Calculated properties

We ran PBE+D3(BJ) on the point defect I_{S} (next to 3 Zr) in hexagonal MoZrS4 in P-6m2 (under -1.6% of biaxial strain in the (0001) plane, 1 in 16) and found that its ΔE_sub is 0.4 eV.

When Br substituting for Se (next to 2 Hf and 1 Zr) in HfZrS2Se2 in Pm (1 in 8) is calculated with optB86b-vdW (remark: doubtful: it includes the strain energy of another functional's geometry), the ΔE_sub is -0.5 eV.

We ran r²SCAN on the point defect Cl_{Br} in B2 potassium bromide (1 in 16) and found that its ΔE_sub is -0.2 eV.

When the point defect Te_{Cl} in rhombohedral Mg2PCl in R3m (under +1.2% of biaxial strain in the (0001) plane (on the ordered crystal's own axes), 1 in 7) is calculated with PET-OMat-S (machine-learned potential), the ΔE_sub is 1.5 eV.